Computed values

A defect pair of a substitutional boron impurity at the silicon site and a silicon antisite on the hafnium site in tetragonal HfSiO₄ (space group I4₁/amd, #141) (charge -1, Cs symmetry, local vibrational mode: the highest of 3, mostly of atoms other than the defect's B, in a phonon gap) was studied in RPBE at r2SCAN's lattice (remark: its lab check passed, but had no case like this), where its harmonic wavenumber (96-site cell, one k-point) equals 822 cm-1.

Within PBEsol + harmonic transition-state theory on rescaled r2SCAN geometries and vibrations, iodine interstitial migration in cubic Mo (space group Im3̄m, #229) (HI and H₂ partial pressures of 1 bar each, dilute-solution approximation, compound formation neglected) (remark: not checked against measurements; the small cell strains the interstitial, raising its energy; the small cell strains the saddle, raising its energy) is found to have a log10 of the permeability in atoms/(m s) (100 °C) of -132.6, a log10 of the permeability in atoms/(m s) (400 °C) of -66.3 and a log10 of the permeability in atoms/(m s) (800 °C) of -35.5.

Within HSE06, Si on Al's site next to Zn on Al's site in wurtzite AlN (space group P63mc) (charge +1, spin 1/2, about C1 symmetry, nucleus: N with 3 Al at 1.84 to 1.89 Å and 1 Zn at 1.95 Å, 3.28 Å from the atom with the most spin) is found to have an isotropic ¹⁴N hyperfine coupling a of 2.20 MHz, an axial ¹⁴N hyperfine coupling b (A∥ = a + 2b) of 3.19 MHz, a quadrupole coupling eQVzz/h of ¹⁴N of 0.95 MHz, a field-gradient asymmetry η of 0.42, a net spin on the atom (in its Voronoi cell) of 0.059 electrons and a net s spin on the atom (in its PAW sphere) of 0.002 electrons.

the CH₃CH₂OH* → CH₃CHOH* + H* step on an Ru(0001) slab with 1.9 chd per nm² already adsorbed (1.59 nm² cell, chd: 1,3-cyclohexadiene) was studied in r2SCAN+rVV10//rev-vdW-DF2 (remark: the same calculation in rev-vdW-DF2 missed its lab check on clean surfaces' barriers; the clean surface's cell may differ in width), where its energy of the transition state less that on the clean surface, both relative to the gas equals 0.43 eV.

An In atom (bonded to 3 Cl, and to O of the surface) of intact adsorbed InCl3 on alpha-quartz SiO₂(0001) bearing 9.7 geminal silanol groups per square nanometer (adsorption density 0.70 nm⁻²) was studied in PBEsol ΔSCF on r2SCAN+rVV10 geometries (remark: its lab check passed, but had no case like this; its calibration, in a metal, may not carry over), where its core-level In 3d5/2 binding energy (from the vacuum level of the adsorbate-free surface, calibrated to one measured line) equals 451.51 eV.

Iridium diffusion by exchange with a vacancy in cubic TaC (space group Fm3̄m, #225) (substitutional on the Ta site, paired with V_Ta) was studied in optB86b-vdW on r2SCAN geometries (remark: the same calculation in r2SCAN missed its lab check), where its activation energy of diffusion at a fixed vacancy concentration equals 4.37 eV.

Cu in bcc W at the Σ = 3 symmetric tilt boundary, GB plane (111), rotation axis [11̄0] (A = 0.70 nm² per solute) was studied in RPBE (remark: the same calculation in r2SCAN missed its lab check), where its segregation energy from a substitutional site in bulk W (negative if bound) (most stable site) equals -1.15 eV.

Within r2SCAN+rVV10//rev-vdW-DF2, Rh(CH2CHCH2)3 adsorbed on Rh(111) (remark: the same calculation in rev-vdW-DF2 missed its lab check on binding energies; the slab's lower magnetic state isn't used) is found to have a harmonic free energy of adsorption at 10 Pa (200 °C) of -1.01 eV, a harmonic free energy of adsorption at 10 Pa (300 °C) of -0.73 eV and a harmonic free energy of adsorption at 10 Pa (400 °C) of -0.46 eV.

Within PBEsol on rescaled r2SCAN geometries, a freestanding 0.83 nm (101) film of orthorhombic IrSi (space group Pnma, #62) (12 atomic planes, Ir termination top and bottom, bulk-truncated d_12(Ir–Si) = 0.21 Å, 300 K, I ∥ [101̄]) (remark: not checked against measurements; functionals differ widely on its moments) is found to have a ballistic conductance per width of 3.76 G₀/nm, a ballistic conductance per cross-sectional area of 0.352 ×10¹⁵ S/m², a ratio to the bulk's ballistic conductance per area of 1.30 and a ratio to the bulk's conductivity (at the same constant relaxation time) of 1.51.

Within HSE06 on r2SCAN+rVV10 geometries, a 4-layer stack of GaSe in AbbA CaaC BccB CbbC stacking (sites lettered from the bottom, anions in capitals) (remark: not checked against measurements) is found to have a share of the conduction band minimum on layer 1 from the bottom of 17 %, a share of the conduction band minimum on layer 2 from the bottom of 30 %, a share of the conduction band minimum on layer 3 from the bottom of 32 % and a share of the conduction band minimum on layer 4 from the bottom of 20 %.

Within ωB97X-D3(BJ), the transition state of the gas-phase oxidative addition Rh(Me-amd)(CO)2 + Cl2 → Rh(Me-amd)Cl2(CO)2 (singlet path; Me-amd: N,N'-dimethylacetamidinate) (remark: spin-contaminated) is found to have a Cl-Cl distance (breaking bond) of 2.58 Å, a Cl-Cl Mayer bond order (breaking bond) of 0.45, a Rh-Cl distance (shorter forming bond) of 2.50 Å, a Rh-Cl Mayer bond order (shorter forming bond) of 0.64, a Rh-Cl distance (longer forming bond) of 3.12 Å and a Rh-Cl Mayer bond order (longer forming bond) of 0.17.

A freestanding 1.68 nm (100) film of orthorhombic PdSi (space group Pnma, #62) (24 atomic layers thick, Si surface and Pd subsurface layers on each side, 0.97 Å apart before relaxation) was studied in r2SCAN, where its relaxed interlayer spacing (layers 1 and 2 from the top) equals 0.932 Å, its relaxed interlayer spacing (layers 2 and 3 from the top, negative as they have swapped) equals -0.026 Å and its relaxed interlayer spacing (layers 3 and 4 from the top) equals 0.912 Å.

One impact of a neutral 25 eV He atom on initially clean Si(100)-p(2×2) buckled-dimer surface with F at a coverage of 13.5 × 10¹⁴ cm⁻² (incident along the surface normal, on a trajectory passing 0.72 Å from the F atom 1.0 Å above the top and 1.81 Å from the Si atom 0.2 Å below the top, substrate at 0 K) was studied in r2SCAN molecular dynamics (remark: one trajectory, not a mean), where its greatest depth of the He (below the host's highest atom, negative above it) equals 1.20 Å, its closest approach of the projectile to any F atom equals 0.96 Å, its closest approach of the projectile to any Si atom equals 1.26 Å, its greatest recoil energy of any of the slab's Si atoms equals 2.56 eV and its greatest recoil energy of any of the slab's F atoms equals 7.00 eV.

Within r2SCAN-D4//ωB97X-D3(BJ), gaseous Ni(CO) (name: carbonylnickel) is found to have an adiabatic electron affinity of 0.85 eV.

the reaction W(CH3)6* → W(CH2)(CH3)5* + H* on Si-terminated tetragonal WSi2(112) precovered with 4.8 CH3 per nm² (1.24 nm² cell) was studied in rev-vdW-DF2 (remark: this method missed its lab check on clean surfaces' barriers; a lower path, on which other bonds change too, may exist), where its activation barrier from the adsorbed reactant equals 2.30 eV and its energy of the transition state relative to the gas-phase reactant equals 1.95 eV.

Within binary-encounter-Bethe (BEB) theory on G0W0 levels//ωB97X-D3(BJ), gaseous LuOCl (name: chlorooxolutetium) (remark: not checked against measurements) is found to have a total electron-impact ionization cross section at 70 eV of 10.4 Å², a total electron-impact ionization cross section at 100 eV of 10.3 Å², a total electron-impact ionization cross section at 200 eV of 8.73 Å², a total electron-impact ionization cross section at 500 eV of 5.72 Å² and a total electron-impact ionization cross section at 1000 eV of 3.78 Å².

SiH₃Cl* dissociation to SiH₂Cl* and H* on the Ni/Si-terminated NiSi(111) surface at a preadsorbed Cl coverage of 6.9 nm⁻² (surface cell area 1.16 nm²) was studied in optB88-vdW//rev-vdW-DF2 (remark: not checked against measurements; the layer rearranges into a higher form than its reference, and a lower one may exist), where its reaction energy (each species adsorbed separately) equals 0.12 eV.

Within r2SCAN with a full core hole, an O atom (neighbours In at 2.04 Å (which has 4 O), In at 2.13 Å (5 O), In at 2.16 Å (6 O)) in InGaZnO₄ (amorphous, low density, 5.53 g/cm³) (sample 7, generated by quenching, no defect introduced, smeared by 1 eV, energy axis anchored to the peak position measured for ZnO) (remark: such values missed their lab check; a learned potential made the glass) is found to have a peak energy of the O K-edge absorption (5th of 6 peaks) of 543.3 eV and a peak energy of the O K-edge absorption (6th of 6 peaks) of 546.5 eV.

A defect pair of a substitutional aluminum impurity at the zinc site and a hydrogen interstitial defect in zinc-blende ZnS (minimum-energy configuration at every charge state) was studied in HSE06 (remark: the pair may not be bound; not checked against measurements), where its lowest principal value of the elastic dipole (positive if it expands the crystal) (charge +2, Fermi level at the valence band top) equals 7.4 eV, its middle principal value of the elastic dipole (positive if it expands the crystal) (charge +2, Fermi level at the valence band top) equals 8.0 eV and its highest principal value of the elastic dipole (positive if it expands the crystal) (charge +2, Fermi level at the valence band top) equals 10.8 eV.

Within ωB97M-V//ωB97X-D3(BJ), the gas-phase dissociation Pt(CO)2(NMe3) → Pt(CO)2 + NMe3 (remark: not checked against measurements) is found to have a bond dissociation energy at 0 K of 0.61 eV.

Within r2SCAN ΔSCF, a defect pair of a substitutional scandium impurity at the hafnium site and a substitutional zirconium impurity at the hafnium site in baddeleyite-type HfO₂ (charge -1, atom: Sc with 7 O at 2.06 to 2.32 Å, part of the defect) (remark: such values missed their lab check, which had only other elements) is found to have a core-level Sc 2p binding-energy shift (relative to Sc on Hf's site at charge -1) of 0.02 eV, an initial-state part of the Sc 2p shift (relative to Sc on Hf's site at charge -1) of 0.02 eV and a final-state (screening) part of the Sc 2p shift (relative to Sc on Hf's site at charge -1) of 0.00 eV.

Within r2SCAN, polar orthorhombic (Pca21) HfO2 with Sc on 6.25% of the cation sites and compensating vacancies on 1.56% of the O sites ((111) film at +2% biaxial strain, one quasi-random Hf30Sc2O63 cell, uniform polarization reversal with the polar and spacer layers swapping roles) (remark: not checked against measurements) is found to have an energy of the reversed state relative to the start, with the dopants left in place of 3.5 meV per formula unit and a spontaneous polarization (half the charge switched along c) of 42.2 μC/cm².

Within ωB97M-V/SMD//B3LYP-D4, the first intermediate in the aqueous cleavage of the Si-O bond of SiF3-OPO(OH)2 (a cluster model of phosphosilicate glass) by acid hydrolysis with H3O⁺ (3 further explicit waters, etchant at 1 mol/L, associative path; at this point: adduct) is found to have a Si-O Wiberg bond order (bond to the leaving group) of 0.50.

Within HSE06, antimony interstitial migration in monoclinic ZrO₂ (path: the lowest for long-range travel within one plane, charge -1) (remark: a rival form or path lies close; not checked against measurements) is found to have a migration volume (positive if pressure raises the barrier) of 7.6 Å³, a slope of the migration barrier with tensile biaxial strain in the (001) plane of -195 meV/% and a slope of the migration barrier with tensile strain under uniaxial stress along [100] of 12 meV/%.

Within r2SCAN, substitutional C on the As site at the Ga core of the vacancy Frank partial in cubic GaAs (space group F4̄3m, #216) (partial with b = 1/3⟨111⟩ bounding a (111) stacking fault, ξ ∥ ⟨110⟩, lowest-energy core of those found, 1 defect per 16.0 Å of line length) (remark: this method missed its lab check in Si; includes the potential of a charged line, which depends on the cell) is found to have a binding energy to the dislocation (positive if they attract, Fermi level 0.09 eV above the valence band) of 0.65 eV and a binding energy to the dislocation (positive if they attract, Fermi level 0.85 eV above the valence band) of 0.38 eV.

the O adatom on the Si-terminated Mo₃Si(110) surface (oxygen overlayer of 10.3 atoms/nm² (7 per cell), most loosely bound atom at its most stable binding site, others left adsorbed) was studied in rev-vdW-DF2, where its vibrational frequency of O in the fixed host (lowest of three modes) equals 309 cm⁻¹, its vibrational frequency of O in the fixed host (middle of three modes) equals 423 cm⁻¹ and its vibrational frequency of O in the fixed host (highest of three modes) equals 630 cm⁻¹.

a 3-atom Fe cluster on bare C54-TiSi2(001) (lowest form found, including any reaction with the surface) was studied in r2SCAN+rVV10 (remark: this method missed its lab check; may include a change of the surface itself; it reacts with the surface, and a lower structure may well be missing; its magnetic state differs between methods; the thin slab distorts; the surface is metastable, as it has a lower form), where its binding energy per atom against isolated adatoms (positive if bound) equals 0.07 eV, its energy per atom relative to the bulk metal equals -0.20 eV and its binding energy per atom against free atoms (positive if bound) equals 5.09 eV.

Within r2SCAN-D4/SMD//B3LYP-D4 with no outer waters, the aqueous conversion of [WCl(OH)5]²⁻ (octahedral, triplet) to [WOCl(OH)3]²⁻ (trigonal bipyramidal, singlet) (balancing H2O in the liquid state) (remark: not checked against measurements) is found to have a standard Gibbs energy change at 25 °C of 56.2 kJ/mol.

A substitutional yttrium impurity at the silicon site in hexagonal Pd₂Si (space group P6̄2m, #189) (lowest-energy inequivalent site) was studied in PBEsol on r2SCAN geometries (remark: not checked against measurements), where its solution energy (against bulk Y and bulk Si) equals 0.61 eV.

Within PBEsol + Kubo-Greenwood, randomly distributed substitutional Si on Co sites in orthorhombic Co₂Si (space group Pnma, #62) (6.2 per 100 lattice sites, i.e. 9% of the Co sublattice, ferromagnetic initialization, static lattice, directionally averaged, two-current model) (remark: may be somewhat high, as the method gives the perfect crystal a resistivity too; spin mixing could raise it; the host has few or slow carriers, so it may be off severalfold; any ferromagnetism of this host is weak, and may not be real) is found to have a residual resistivity of 185 μΩ cm and a residual resistivity per defect concentration of 30 μΩ cm per % of sites.

a 4-atom iron cluster supported on β-Si₃N₄(101̄0) bearing 4.5 NH₂ and 4.5 NH per square nanometre (most favorable lying-down configuration) was studied in r2SCAN+rVV10 (remark: the flat form may be barely stable, or a saddle; the flat form isn't level), where its shortest Fe-Fe distance within the cluster equals 2.25 Å, its shortest distance to a surface N atom equals 2.08 Å, its net Bader charge on the cluster equals 0.09 e, its net Hirshfeld spin moment on the cluster equals 12.0 μB and its adhesion energy against the free cluster frozen in this shape (positive if bound) equals 2.76 eV.

Within r2SCAN, substitutional nitrogen (N_O) with additional fluorine near the a-Al₂O₃/a-InGaZnO₄ heterointerface (z = 6.5 Å into amorphous InGaZnO₄, with z = 0 at interface 1) (remark: one site in one model; includes a wider rearrangement of the stack; its depth differs with its charge; not checked against measurements) is found to have a binding energy (positive if bound) relative to interstitial F 6.3 Å into the amorphous InGaZnO4 (Fermi level at the CBM of amorphous InGaZnO4) of 0.27 eV.